Simulation summary

- gas-phase dissociative ionization e⁻ + Si(vinyl) → Si⁺ + C2H3 + 2 e⁻: ωB97M-V//ωB97X-D3(BJ) (remark: not checked against measurements) thermochemical threshold at 0 K 11.41 eV